Simulation summary

RPBE on r2SCAN+rVV10 geometries run on one Bi atom on free-standing monolayer 1T-PtS2 with two S vacancies, one in each face and as close as they can be (remark: the same calculation in r2SCAN+rVV10 missed its lab check; may not be converged; the empty opening is metastable) finished: E_ads at the most favorable site, referenced to the isolated atom, positive for binding = 2.52 eV, saddle-point energy for passing through, measured from the free-atom limit = -0.30 eV, energy change from an adatom on the pristine sheet to the most stable site = -2.45 eV, saddle-point energy for permeation through the sheet, relative to an adatom on the pristine sheet = -0.22 eV
HSE06+rVV10 on r2SCAN+rVV10 geometries run on single Ti atom on freestanding pristine monolayer 1H-WS2 (remark: the same calculation in r2SCAN+rVV10 missed its lab check; a lower state that displaces an atom of the sheet isn't counted) finished: E_ads at the most favorable site, referenced to the isolated atom, positive for binding = 1.65 eV
RPBE on rescaled r2SCAN geometries run on Cu [Fm-3m], C-Cl pair (interstitial C and Cl on Cu's site), 108-site supercell, 3.38 Å apart, sharing no host neighbours, C beside 6 Cu (remark: not checked against measurements) finished: binding energy (positive for attraction) = 0.183 eV
RPBE on r2SCAN+rVV10 geometries run on Pd single atom on defective free-standing 1H-MoTe2 monolayer with one missing Mo atom (remark: the same calculation in r2SCAN+rVV10 missed its lab check) finished: E_ads at the most favorable site, referenced to the isolated atom, positive for binding = 4.62 eV, saddle-point energy for passing through, measured from the free-atom limit = -2.31 eV, energy change from an adatom on the pristine sheet to the most stable site = -2.86 eV, saddle-point energy for permeation through the sheet, relative to an adatom on the pristine sheet = -0.55 eV
HSE06+rVV10 on r2SCAN+rVV10 geometries run on Ni adatom on freestanding h-BN (monolayer) with a four-atom pore, made by removing one N and its three neighbours, with each of the 6 rim atoms capped by a single H (remark: the same calculation in r2SCAN+rVV10 missed its lab check; a lower state that displaces an atom of the sheet isn't counted) finished: E_ads at the most favorable site, referenced to the isolated atom, positive for binding = 0.55 eV, energy change from an adatom on the pristine sheet to the most stable site = -0.32 eV
r2SCAN+rVV10 run on one Li atom on free-standing pristine monolayer 1H-MoS2 (remark: this method missed its lab check) finished: E_ads at the most favorable site, referenced to the isolated atom, positive for binding = 1.90 eV, saddle-point energy for passing through, measured from the free-atom limit = 2.36 eV, energy relative to bulk Li at its deepest site = -0.28 eV, energy change on moving one Li atom from the bulk to the transition state for crossing the sheet = 3.98 eV
r²SCAN run on Al [Fm-3m], Cu-F pair (Cu on Al's site and F off-centre on a vacant Al site), 108-site supercell, 3.34 Å apart, on lattice sites 2.82 Å apart, sharing 1 host neighbour, F beside 3 Al (remark: this method missed its lab check on indium's pairs in Cu and Ag; may include binding to the vacancy beside F; may not be converged with the k-mesh) finished: binding energy (positive for attraction) = 0.042 eV
rev-vdW-DF2 run on single Bi atom on freestanding 1H-TaS2 monolayer with an S divacancy formed by removing the top and bottom S atoms of one column (remark: the same calculation in r2SCAN+rVV10 missed its lab check) finished: E_ads at the most favorable site, referenced to the isolated atom, positive for binding = 3.32 eV, saddle-point energy for passing through, measured from the free-atom limit = -1.25 eV, energy relative to bulk Bi at its deepest site = -0.54 eV, energy change on moving one Bi atom from the bulk to the transition state for crossing the sheet = 1.53 eV, energy change from an adatom on the pristine sheet to the most stable site = -0.95 eV, saddle-point energy for permeation through the sheet, relative to an adatom on the pristine sheet = 1.12 eV
HSE06+rVV10 on r2SCAN+rVV10 geometries run on one Na atom on free-standing monolayer 1H-MoSe2 with two neighbouring empty Se columns (remark: the same calculation in r2SCAN+rVV10 missed its lab check) finished: E_ads at the most favorable site, referenced to the isolated atom, positive for binding = 2.54 eV, saddle-point energy for passing through, measured from the free-atom limit = -0.95 eV, energy change from an adatom on the pristine sheet to the most stable site = -1.38 eV, saddle-point energy for permeation through the sheet, relative to an adatom on the pristine sheet = 0.21 eV
r2SCAN+rVV10 run on one Na atom on free-standing monolayer h-BN with a single B vacancy, at 6% biaxial tension (remark: this method missed its lab check) finished: E_ads at the most favorable site, referenced to the isolated atom, positive for binding = 3.96 eV, saddle-point energy for passing through, measured from the free-atom limit = -2.42 eV, energy relative to bulk Na at its deepest site = -2.82 eV, energy change on moving one Na atom from the bulk to the transition state for crossing the sheet = -1.29 eV, energy change from an adatom on the pristine sheet to the most stable site = -3.81 eV, saddle-point energy for permeation through the sheet, relative to an adatom on the pristine sheet = -2.28 eV
r2SCAN+rVV10 run on one Li atom on free-standing monolayer h-BN with a single B vacancy, at 6% biaxial tension (remark: this method missed its lab check) finished: E_ads at the most favorable site, referenced to the isolated atom, positive for binding = 4.83 eV, saddle-point energy for passing through, measured from the free-atom limit = -4.24 eV, energy relative to bulk Li at its deepest site = -3.20 eV, energy change on moving one Li atom from the bulk to the transition state for crossing the sheet = -2.62 eV, energy change from an adatom on the pristine sheet to the most stable site = -4.66 eV, saddle-point energy for permeation through the sheet, relative to an adatom on the pristine sheet = -4.07 eV
RPBE on r2SCAN+rVV10 geometries run on one Au atom on free-standing graphene with a four-atom hole (one C and its three neighbours) (remark: the same calculation in r2SCAN+rVV10 missed its lab check) finished: E_ads at the most favorable site, referenced to the isolated atom, positive for binding = 0.01 eV, energy change from an adatom on the pristine sheet to the most stable site = -0.22 eV
r2SCAN+rVV10 run on Ru single atom + V_S(top) in free-standing GaS monolayer (remark: this method missed its lab check) finished: E_ads at the most favorable site, referenced to the isolated atom, positive for binding = 6.90 eV, energy relative to bulk Ru at its deepest site = -0.23 eV, energy change from an adatom on the pristine sheet to the most stable site = -5.41 eV
r2SCAN+rVV10 run on one Nb atom on free-standing monolayer 1H-WSe2 with one Se vacancy in the upper face (remark: this method missed its lab check) finished: E_ads at the most favorable site, referenced to the isolated atom, positive for binding = 5.35 eV, energy relative to bulk Nb at its deepest site = 1.41 eV, energy change from an adatom on the pristine sheet to the most stable site = -3.65 eV
RPBE on r2SCAN+rVV10 geometries run on one In atom on free-standing monolayer h-BN with a 21.8° tilt boundary of pentagons and heptagons, with B-B bonds (remark: the same calculation in r2SCAN+rVV10 missed its lab check) finished: E_ads at the most favorable site, referenced to the isolated atom, positive for binding = 0.30 eV, saddle-point energy for passing through, measured from the free-atom limit = 6.53 eV, energy change from an adatom on the pristine sheet to the most stable site = -0.40 eV, saddle-point energy for permeation through the sheet, relative to an adatom on the pristine sheet = 6.43 eV
RPBE on r2SCAN+rVV10 geometries run on Pd adatom on a free-standing 1H-WSe2 monolayer with a nearest-neighbour Se divacancy in the top layer (remark: the same calculation in r2SCAN+rVV10 missed its lab check) finished: E_ads at the most favorable site, referenced to the isolated atom, positive for binding = 3.34 eV, saddle-point energy for passing through, measured from the free-atom limit = 1.06 eV, energy change from an adatom on the pristine sheet to the most stable site = -2.18 eV, saddle-point energy for permeation through the sheet, relative to an adatom on the pristine sheet = 2.22 eV
r2SCAN+rVV10 run on Zn adatom on free-standing tetravacancy graphene (missing one C and its 3 nearest neighbours) (remark: this method missed its lab check) finished: E_ads at the most favorable site, referenced to the isolated atom, positive for binding = 0.16 eV, energy relative to bulk Zn at its deepest site = 1.52 eV, energy change from an adatom on the pristine sheet to the most stable site = -0.02 eV
RPBE on r2SCAN+rVV10 geometries run on single Re atom on free-standing graphene with an O-doped divacancy (4 rim C atoms replaced by O) (remark: the same calculation in r2SCAN+rVV10 missed its lab check; a second code binds it more weakly; a lower state that displaces an atom of the sheet isn't counted) finished: E_ads at the most favorable site, referenced to the isolated atom, positive for binding = 1.66 eV
PBEsol on rescaled r2SCAN geometries run on Al2Cu [I4/mcm], H-O pair (interstitial H and interstitial O), structure: θ phase, supercell: 96 sites, pair distance: 1.04 Å, shared host neighbors: 2, Al neighbors: 3 for H, 3 for O (remark: not checked against measurements) finished: binding energy (positive for attraction) = -1.550 eV
RPBE on r2SCAN+rVV10 geometries run on one Bi atom on free-standing graphene with a trivacancy (remark: the same calculation in r2SCAN+rVV10 missed its lab check) finished: E_ads at the most favorable site, referenced to the isolated atom, positive for binding = 3.35 eV, saddle-point energy for passing through, measured from the free-atom limit = -0.15 eV, energy change from an adatom on the pristine sheet to the most stable site = -3.46 eV, saddle-point energy for permeation through the sheet, relative to an adatom on the pristine sheet = -0.26 eV
PBEsol on rescaled r2SCAN geometries run on Rh [Fm-3m], Al-O pair (Al on Rh's site and interstitial O), 108-site cell, d_pair = 3.22 Å, 2 host neighbors in common, CN(O–Rh) = 4 (remark: not checked against measurements; the interaction reaches far, so further shells and periodic images may matter) finished: binding energy (positive for attraction) = -0.036 eV
r2SCAN+rVV10 run on one Sc atom on free-standing graphene with a V1 defect (single C vacancy) (remark: this method missed its lab check) finished: E_ads at the most favorable site, referenced to the isolated atom, positive for binding = 6.51 eV, saddle-point energy for passing through, measured from the free-atom limit = -2.20 eV, energy relative to bulk Sc at its deepest site = -2.31 eV, energy change on moving one Sc atom from the bulk to the transition state for crossing the sheet = 2.00 eV, energy change from an adatom on the pristine sheet to the most stable site = -4.95 eV, saddle-point energy for permeation through the sheet, relative to an adatom on the pristine sheet = -0.64 eV
RPBE on r2SCAN+rVV10 geometries run on single Ir atom on suspended graphene with a one-ring pore (six C atoms removed) and O substituted at its 6 rim sites (remark: the same calculation in r2SCAN+rVV10 missed its lab check; a lower state that displaces an atom of the sheet isn't counted) finished: E_ads at the most favorable site, referenced to the isolated atom, positive for binding = 1.34 eV, energy change from an adatom on the pristine sheet to the most stable site = -0.69 eV
rev-vdW-DF2 run on single Ag atom on free-standing monolayer 1H-TaS2 with one S of the top layer substituted by O (remark: the same calculation in r2SCAN+rVV10 missed its lab check) finished: E_ads at the most favorable site, referenced to the isolated atom, positive for binding = 2.05 eV, saddle-point energy for passing through, measured from the free-atom limit = 1.90 eV, energy relative to bulk Ag at its deepest site = 0.71 eV, energy change on moving one Ag atom from the bulk to the transition state for crossing the sheet = 4.66 eV, energy change from an adatom on the pristine sheet to the most stable site = -0.03 eV, saddle-point energy for permeation through the sheet, relative to an adatom on the pristine sheet = 3.93 eV
rev-vdW-DF2 on r2SCAN+rVV10 geometries run on Sb single atom on defective free-standing 1H-WSe2 monolayer with one missing W atom (remark: the same calculation in r2SCAN+rVV10 missed its lab check) finished: E_ads at the most favorable site, referenced to the isolated atom, positive for binding = 3.58 eV, saddle-point energy for passing through, measured from the free-atom limit = -1.15 eV, energy change from an adatom on the pristine sheet to the most stable site = -3.29 eV, saddle-point energy for permeation through the sheet, relative to an adatom on the pristine sheet = -0.85 eV
HSE06+rVV10 on r2SCAN+rVV10 geometries run on one Sr atom on free-standing graphene with a divacancy whose 4 rim atoms are each terminated by one H (remark: the same calculation in r2SCAN+rVV10 missed its lab check) finished: E_ads at the most favorable site, referenced to the isolated atom, positive for binding = 1.39 eV, saddle-point energy for passing through, measured from the free-atom limit = 2.29 eV, energy change from an adatom on the pristine sheet to the most stable site = -0.38 eV, saddle-point energy for permeation through the sheet, relative to an adatom on the pristine sheet = 3.31 eV
rev-vdW-DF2 on r2SCAN+rVV10 geometries run on single Rh adatom on suspended single-layer 1H-MoS2 in which one vertical S pair is replaced by O (remark: the same calculation in r2SCAN+rVV10 missed its lab check; a site away from the opening is lower) finished: E_ads at the most favorable site, referenced to the isolated atom, positive for binding = 2.89 eV, energy change from an adatom on the pristine sheet to the most stable site = 0.40 eV
r2SCAN+rVV10 run on one Cr atom on free-standing monolayer 1H-MoS2 with two neighbouring empty S columns (remark: this method missed its lab check) finished: E_ads at the most favorable site, referenced to the isolated atom, positive for binding = 3.07 eV, saddle-point energy for passing through, measured from the free-atom limit = -1.10 eV, energy relative to bulk Cr at its deepest site = 0.68 eV, energy change on moving one Cr atom from the bulk to the transition state for crossing the sheet = 2.65 eV, energy change from an adatom on the pristine sheet to the most stable site = -1.70 eV, saddle-point energy for permeation through the sheet, relative to an adatom on the pristine sheet = 0.28 eV
rev-vdW-DF2 on r2SCAN+rVV10 geometries run on W adatom on free-standing single-layer 1T-PtSe2 with a V_Pt monovacancy (remark: the same calculation in r2SCAN+rVV10 missed its lab check; may not be converged; the atom pulls one of the sheet's from its place; a much deeper state that heals the lattice may be missing) finished: E_ads at the most favorable site, referenced to the isolated atom, positive for binding = 10.27 eV
r2SCAN+rVV10 run on one Ti atom on free-standing monolayer GaS with one S vacancy in the upper face (remark: this method missed its lab check; a lower state that displaces an atom of the sheet isn't counted) finished: E_ads at the most favorable site, referenced to the isolated atom, positive for binding = 4.13 eV, energy relative to bulk Ti at its deepest site = 0.74 eV, energy change from an adatom on the pristine sheet to the most stable site = -2.92 eV
r2SCAN+rVV10 run on W adatom on a free-standing 1H-MoS2 monolayer with a single top-side S vacancy, biaxially stretched by 6% (remark: this method missed its lab check) finished: E_ads at the most favorable site, referenced to the isolated atom, positive for binding = 6.16 eV, saddle-point energy for passing through, measured from the free-atom limit = -4.97 eV, energy relative to bulk W at its deepest site = 2.20 eV, energy change on moving one W atom from the bulk to the transition state for crossing the sheet = 3.39 eV, energy change from an adatom on the pristine sheet to the most stable site = -0.43 eV, saddle-point energy for permeation through the sheet, relative to an adatom on the pristine sheet = 0.76 eV
rev-vdW-DF2 on r2SCAN+rVV10 geometries run on single Pd atom on free-standing monolayer 1H-MoSe2 with one Se of the top layer substituted by O (remark: the same calculation in r2SCAN+rVV10 missed its lab check) finished: E_ads at the most favorable site, referenced to the isolated atom, positive for binding = 2.19 eV, saddle-point energy for passing through, measured from the free-atom limit = 0.98 eV, energy change from an adatom on the pristine sheet to the most stable site = -0.02 eV, saddle-point energy for permeation through the sheet, relative to an adatom on the pristine sheet = 3.15 eV